First-principles data

Formula & System & Theory & Remark & ¹⁷O isotropic hyperfine coupling constant [MHz] & Anisotropic part b of the ¹⁷O hyperfine interaction (A∥ = a$_{iso}$ + 2b) [MHz] & ¹⁷O NQCC [MHz] & η$_{EFG}$ & Atomic spin population (Voronoi partitioning) [electrons] & s contribution to the site's PAW-sphere spin magnetisation [electrons] \\
\hline
monoclinic hafnium oxide & $\mathrm{Sc_{Hf}}$-$\mathrm{W_{Hf}}$ pair, charge -1, spin 1, about C1 symmetry, nucleus: O with 2 Hf at 2.04 to 2.10 Å and 1 W at 2.06 Å, 2.06 Å from the atom with the most spin & HSE & - & 2.31 & -2.99 & -2.89 & 0.37 & 0.084 & -0.001 \\
monoclinic zirconia & $\mathrm{Tc_{Zr}}$, charge -3, spin 1, about C1 symmetry, nucleus: O with 1 Tc at 2.07 Å and 3 Zr at 2.09 to 2.25 Å, 2.07 Å from the atom with the most spin & HSE & this charge is never the stable one; the ground state is unsure & -4.88 & 2.49 & -1.76 & 0.25 & 0.060 & 0.001 \\
alpha-alumina & $\mathrm{La_{Al}}$-$\mathrm{Y_{Al}}$ pair, charge +1, spin 1/2, about C1 symmetry, nucleus: O with 2 Al at 1.88 to 1.95 Å, 1 O at 2.12 Å, 1 La at 2.20 Å and 1 Y at 2.26 Å, 2.12 Å from the atom with the most spin & HSE & - & -75.0 & -70.1 & -6.70 & 0.57 & 0.414 & 0.012 \\